ZnTa2N4 in No. 227 | G0W0 with the Wannier-Mott model (from r2SCAN) | energy of the lowest direct exciton by G0W0 and the Bethe-Salpeter equation 1.09 eV
Y2WO6 in I-42m | G0W0 with the Bethe-Salpeter equation (from r2SCAN) | energy of the lowest direct exciton by G0W0 and the Bethe-Salpeter equation 5.14 eV | calculated binding energy of the exciton that the optical gap counts 1.55 eV
Y2TiWO8 in No. 82 | G0W0 with the Bethe-Salpeter equation (from r2SCAN) | energy of the lowest direct exciton by G0W0 and the Bethe-Salpeter equation 4.29 eV | calculated binding energy of the exciton that the optical gap counts 0.87 eV
InTeS in No. 14 | G0W0 with the Wannier-Mott model (from r2SCAN) (remark: with the binding by the Wannier-Mott model) | energy of the lowest direct exciton by G0W0 and the Bethe-Salpeter equation 1.71 eV
La3InO6 in No. 36 | G0W0 with the Bethe-Salpeter equation (from r2SCAN) | energy of the lowest direct exciton by G0W0 and the Bethe-Salpeter equation 4.44 eV | calculated binding energy of the exciton that the optical gap counts 0.41 eV
La2O2Te (lanthanum oxytelluride) in No. 139 | G0W0 with the Bethe-Salpeter equation (from r2SCAN) | energy of the lowest direct exciton by G0W0 and the Bethe-Salpeter equation 3.68 eV | calculated binding energy of the exciton that the optical gap counts 0.24 eV